Computed values

At the PBEsol level, In2AuCuZr2 (space group No. 115) shows a ZrAuIn–ZrCuIn mixing energy (F-43m endmembers as reference) of 13.07 meV/atom.